Relaxed structures from a DFT study of SiH2Cl adsorbed on Ru/Si-terminated CsCl-type RuSi(110) precovered with 3.1 PF3 per nm²

They can include metastable forms and reference structures, such as a clean host or a free molecule. Learned potentials proposed many of the starting structures, and made any amorphous part.

A slab (ClF9H2P3Ru32Si33), relaxed in rev-vdW-DF2 with the first 32 atoms held:
80
Lattice="10.1525 0 0 -3.3842 9.5719 0 0 0 22.5" pbc="T T F"
Ru 0.846 1.196 6
Si 3.384 1.196 6
Ru 5.922 1.196 6
Si 8.46 1.196 6
Si 0 3.59 6
Ru 2.538 3.59 6
Si 5.076 3.59 6
Ru 7.614 3.59 6
Ru -0.846 5.982 6
Si 1.692 5.982 6
Ru 4.23 5.982 6
Si 6.768 5.982 6
Si -1.692 8.375 6
Ru 0.846 8.375 6
Si 3.384 8.375 6
Ru 5.922 8.375 6
Si 0 0 8.072
Ru 2.538 0 8.072
Si 5.076 0 8.072
Ru 7.614 0 8.072
Ru -0.846 2.393 8.072
Si 1.692 2.393 8.072
Ru 4.23 2.393 8.072
Si 6.768 2.393 8.072
Si -1.692 4.786 8.072
Ru 0.846 4.786 8.072
Si 3.384 4.786 8.072
Ru 5.922 4.786 8.072
Ru -2.538 7.179 8.072
Si 0 7.179 8.072
Ru 2.538 7.179 8.072
Si 5.076 7.179 8.072
Ru 0.801 1.224 10.12
Ru 5.862 1.235 10.127
Ru 7.656 3.558 10.113
Ru -0.875 6.013 10.149
Ru 4.169 6.025 10.144
Ru 0.905 8.334 10.144
Ru 5.979 8.331 10.13
Si 3.37 1.175 10.162
Si 8.447 1.171 10.153
Si 0.001 3.581 10.189
Ru 2.575 3.569 10.153
Si 5.087 3.612 10.165
Si 1.694 5.984 10.184
Si 6.749 5.968 10.153
Si -1.675 8.402 10.167
Si 3.398 8.394 10.159
Ru 2.545 0.002 12.102
Ru 5.921 4.791 12.09
Ru 4.222 9.565 12.082
Si 0.002 0.042 12.248
Si 1.755 2.373 12.235
Si 6.811 2.409 12.212
Ru 0.792 4.71 12.19
Si 3.36 4.769 12.248
Si 8.408 4.841 12.175
Si -0.003 7.156 12.247
Si 5.072 7.184 12.222
Si 1.695 9.565 12.226
Ru 4.266 2.394 12.345
Ru 9.302 2.378 12.264
Ru -2.548 7.212 12.341
Ru 2.535 7.178 12.368
H 9.129 2.376 13.979
Si -0.055 3.794 14.238
P 4.529 2.358 14.553
P 2.629 7.22 14.592
P 7.525 7.264 14.555
H -1.084 4.469 15.085
F 5.976 2.125 15.152
F 6.902 6.043 15.333
F 3.899 6.645 15.332
F 6.71 8.406 15.278
F 2.565 8.604 15.348
F 3.79 1.264 15.409
F 4.182 3.632 15.41
F 1.536 6.465 15.44
F -1.298 7.407 15.392
Cl 1.134 2.886 15.699

A slab (ClF9H2P3Ru32Si33), relaxed in rev-vdW-DF2 with the first 32 atoms held:
80
Lattice="10.1525 0 0 -3.3842 9.5719 0 0 0 22.5" pbc="T T F"
Ru 0.846 1.196 6
Si 3.384 1.196 6
Ru 5.922 1.196 6
Si 8.46 1.196 6
Si 0 3.59 6
Ru 2.538 3.59 6
Si 5.076 3.59 6
Ru 7.614 3.59 6
Ru -0.846 5.982 6
Si 1.692 5.982 6
Ru 4.23 5.982 6
Si 6.768 5.982 6
Si -1.692 8.375 6
Ru 0.846 8.375 6
Si 3.384 8.375 6
Ru 5.922 8.375 6
Si 0 0 8.072
Ru 2.538 0 8.072
Si 5.076 0 8.072
Ru 7.614 0 8.072
Ru -0.846 2.393 8.072
Si 1.692 2.393 8.072
Ru 4.23 2.393 8.072
Si 6.768 2.393 8.072
Si -1.692 4.786 8.072
Ru 0.846 4.786 8.072
Si 3.384 4.786 8.072
Ru 5.922 4.786 8.072
Ru -2.538 7.179 8.072
Si 0 7.179 8.072
Ru 2.538 7.179 8.072
Si 5.076 7.179 8.072
Ru 0.825 1.207 10.095
Ru 5.857 1.24 10.131
Si 8.446 1.179 10.123
Ru 7.638 3.57 10.101
Ru 4.171 6.024 10.138
Ru 0.915 8.33 10.139
Ru 5.979 8.33 10.127
Si 3.376 1.171 10.154
Si -0.005 3.591 10.2
Ru 2.55 3.587 10.171
Si 5.09 3.61 10.168
Ru -0.86 5.999 10.169
Si 1.687 5.977 10.201
Si 6.749 5.961 10.159
Si -1.679 8.389 10.164
Si 3.404 8.4 10.165
Ru 7.635 0.042 12.071
Ru 5.916 4.784 12.098
Ru -0.828 9.548 12.086
Si 5.088 0.01 12.21
Si 1.732 2.315 12.171
Ru -0.805 2.42 12.196
Si 3.382 4.794 12.242
Si 8.391 4.805 12.213
Si 0.005 7.182 12.241
Si 5.082 7.188 12.215
Si 0.016 0.064 12.259
Si 6.827 2.43 12.28
Ru 0.809 4.793 12.269
Ru 4.239 2.398 12.352
Ru 2.581 7.202 12.36
Ru 7.587 7.213 12.354
H 0.838 4.72 14.018
Si -0.03 3.283 14.264
P 4.315 2.311 14.564
P 7.546 7.348 14.567
P 2.612 7.38 14.581
H 1.005 2.625 15.115
F 7.071 8.693 15.249
F 3.354 1.319 15.326
F 5.654 1.896 15.291
F 3.881 8.012 15.278
F 1.523 8.256 15.317
F 4.014 3.605 15.414
F 6.618 6.373 15.386
F -1.281 7.173 15.4
F 2.488 6.097 15.489
Cl -1.403 3.977 15.676

A slab (ClF9H2P3Ru32Si33), relaxed in rev-vdW-DF2 with the first 32 atoms held:
80
Lattice="10.1525 0 0 -3.3842 9.5719 0 0 0 22.5" pbc="T T F"
Ru 0.846 1.196 6
Si 3.384 1.196 6
Ru 5.922 1.196 6
Si 8.46 1.196 6
Si 0 3.59 6
Ru 2.538 3.59 6
Si 5.076 3.59 6
Ru 7.614 3.59 6
Ru -0.846 5.982 6
Si 1.692 5.982 6
Ru 4.23 5.982 6
Si 6.768 5.982 6
Si -1.692 8.375 6
Ru 0.846 8.375 6
Si 3.384 8.375 6
Ru 5.922 8.375 6
Si 0 0 8.072
Ru 2.538 0 8.072
Si 5.076 0 8.072
Ru 7.614 0 8.072
Ru -0.846 2.393 8.072
Si 1.692 2.393 8.072
Ru 4.23 2.393 8.072
Si 6.768 2.393 8.072
Si -1.692 4.786 8.072
Ru 0.846 4.786 8.072
Si 3.384 4.786 8.072
Ru 5.922 4.786 8.072
Ru -2.538 7.179 8.072
Si 0 7.179 8.072
Ru 2.538 7.179 8.072
Si 5.076 7.179 8.072
Ru 5.984 1.15 10.139
Ru 2.52 3.607 10.1
Ru 4.294 5.941 10.13
Ru -0.821 5.968 10.097
Si 1.708 5.998 10.124
Ru 0.786 8.422 10.129
Ru 5.859 8.42 10.137
Ru 0.855 1.186 10.172
Si 3.401 1.217 10.16
Si 8.465 1.202 10.2
Si 0.006 3.59 10.2
Si 5.061 3.57 10.167
Ru 7.596 3.595 10.168
Si 6.777 6.01 10.153
Si 3.366 8.348 10.164
Si -1.707 8.363 10.165
Ru 4.25 2.387 12.096
Ru 2.508 7.144 12.071
Ru -2.543 7.195 12.088
Si 10.15 0.003 12.247
Si 1.763 2.379 12.216
Si 6.765 2.382 12.233
Ru 0.824 4.747 12.197
Si 8.417 4.859 12.168
Si 5.069 7.17 12.214
Si 1.689 9.558 12.214
Ru -0.84 2.408 12.268
Si 3.33 4.75 12.279
Si -0.017 7.108 12.262
Ru 5.895 4.794 12.352
Ru 4.215 9.53 12.359
Ru -0.835 9.553 12.355
H 9.267 2.486 14.014
Si 0.015 3.906 14.263
P 5.876 4.817 14.565
P -0.719 9.406 14.565
P 4.102 9.43 14.582
H -1.014 4.609 15.086
F -0.038 8.135 15.221
F 6.338 0.624 15.346
F 4.503 4.856 15.338
F 6.578 6.012 15.322
F 3.901 8.023 15.272
F 3.468 0.919 15.372
F 6.531 3.633 15.379
F -2.034 9.387 15.43
F 8.69 0.36 15.466
Cl 1.319 3.158 15.708

A slab (ClF9H2P3Ru32Si33), relaxed in rev-vdW-DF2 with the first 32 atoms held:
80
Lattice="10.1525 0 0 -3.3842 9.5719 0 0 0 22.5" pbc="T T F"
Ru 0.846 1.196 6
Si 3.384 1.196 6
Ru 5.922 1.196 6
Si 8.46 1.196 6
Si 0 3.59 6
Ru 2.538 3.59 6
Si 5.076 3.59 6
Ru 7.614 3.59 6
Ru -0.846 5.982 6
Si 1.692 5.982 6
Ru 4.23 5.982 6
Si 6.768 5.982 6
Si -1.692 8.375 6
Ru 0.846 8.375 6
Si 3.384 8.375 6
Ru 5.922 8.375 6
Si 0 0 8.072
Ru 2.538 0 8.072
Si 5.076 0 8.072
Ru 7.614 0 8.072
Ru -0.846 2.393 8.072
Si 1.692 2.393 8.072
Ru 4.23 2.393 8.072
Si 6.768 2.393 8.072
Si -1.692 4.786 8.072
Ru 0.846 4.786 8.072
Si 3.384 4.786 8.072
Ru 5.922 4.786 8.072
Ru -2.538 7.179 8.072
Si 0 7.179 8.072
Ru 2.538 7.179 8.072
Si 5.076 7.179 8.072
Ru 5.892 1.222 10.101
Ru 7.679 3.546 10.138
Ru 2.573 3.569 10.101
Si 5.087 3.604 10.147
Ru -0.908 6.024 10.135
Ru 4.167 6.029 10.138
Ru 5.983 8.33 10.136
Ru 0.821 1.21 10.158
Si 3.371 1.178 10.196
Si 8.449 1.176 10.165
Si 0.017 3.609 10.161
Si 1.676 5.965 10.165
Si 6.75 5.956 10.163
Si -1.679 8.393 10.203
Ru 0.866 8.357 10.158
Si 3.396 8.398 10.161
Ru 0.842 4.793 12.09
Ru 5.905 4.763 12.081
Ru 4.239 9.569 12.09
Si 5.131 0.029 12.205
Ru 4.216 2.372 12.221
Si 1.701 2.454 12.204
Si -1.684 4.779 12.216
Si -0.011 7.162 12.228
Si 5.067 7.184 12.217
Ru -0.849 9.57 12.208
Si 6.756 9.556 12.228
Si 6.739 2.367 12.257
Si 3.37 4.75 12.258
Ru 7.595 7.146 12.35
Ru -0.837 2.382 12.354
Ru 2.523 7.186 12.354
Si 4.028 2.11 14.584
P 9.248 2.42 14.567
P 7.464 6.973 14.564
P 2.578 7.132 14.567
Cl 2.75 0.314 14.805
F 6.628 5.784 15.179
F 8.256 3.406 15.304
F 3.839 6.532 15.308
F 8.853 1.115 15.357
H 5.208 1.696 15.404
F 0.39 2.792 15.388
H 3.254 3.089 15.407
F 1.48 6.319 15.354
F -1.383 6.773 15.426
F 6.824 8.136 15.417
F 2.489 8.476 15.388

A slab (ClF9H2P3Ru32Si33), relaxed in rev-vdW-DF2 with the first 32 atoms held:
80
Lattice="10.1525 0 0 -3.3842 9.5719 0 0 0 22.5" pbc="T T F"
Ru 0.846 1.196 6
Si 3.384 1.196 6
Ru 5.922 1.196 6
Si 8.46 1.196 6
Si 0 3.59 6
Ru 2.538 3.59 6
Si 5.076 3.59 6
Ru 7.614 3.59 6
Ru -0.846 5.982 6
Si 1.692 5.982 6
Ru 4.23 5.982 6
Si 6.768 5.982 6
Si -1.692 8.375 6
Ru 0.846 8.375 6
Si 3.384 8.375 6
Ru 5.922 8.375 6
Si 0 0 8.072
Ru 2.538 0 8.072
Si 5.076 0 8.072
Ru 7.614 0 8.072
Ru -0.846 2.393 8.072
Si 1.692 2.393 8.072
Ru 4.23 2.393 8.072
Si 6.768 2.393 8.072
Si -1.692 4.786 8.072
Ru 0.846 4.786 8.072
Si 3.384 4.786 8.072
Ru 5.922 4.786 8.072
Ru -2.538 7.179 8.072
Si 0 7.179 8.072
Ru 2.538 7.179 8.072
Si 5.076 7.179 8.072
Ru 0.812 1.216 10.101
Ru 5.857 1.24 10.138
Si 8.45 1.182 10.146
Ru 7.645 3.563 10.102
Ru 4.17 6.026 10.135
Ru 0.909 8.333 10.135
Ru 5.984 8.329 10.137
Si 3.367 1.177 10.161
Si 0.013 3.607 10.197
Ru 2.562 3.576 10.158
Si 5.088 3.61 10.166
Ru -0.867 6.001 10.158
Si 1.679 5.964 10.204
Si 6.756 5.96 10.162
Si -1.677 8.393 10.164
Si 3.402 8.401 10.162
Ru 7.629 0.025 12.08
Ru 5.915 4.785 12.091
Ru -0.841 9.562 12.088
Si 5.068 0.008 12.215
Si 1.683 2.331 12.202
Ru -0.829 2.411 12.221
Ru 0.845 4.791 12.209
Si 3.398 4.804 12.228
Si 8.407 4.757 12.207
Si 0.009 7.194 12.229
Si 5.085 7.172 12.217
Si 0.013 0.034 12.257
Si 6.798 2.42 12.258
Ru 2.562 7.21 12.35
Ru 4.215 2.404 12.354
Ru -2.528 7.176 12.354
P 4.277 2.35 14.567
Si -0.635 2.67 14.585
P 7.573 7.228 14.567
P 2.675 7.402 14.564
Cl 0.665 4.453 14.802
F 3.509 8.595 15.173
F 5.362 1.465 15.301
F 6.29 7.78 15.309
H 0.131 1.681 15.407
F 3.022 1.833 15.372
H 8.343 3.094 15.409
F 4.527 3.678 15.377
F 7.715 5.89 15.392
F 3.303 6.249 15.436
F 1.361 7.618 15.41
F -1.514 8.085 15.352
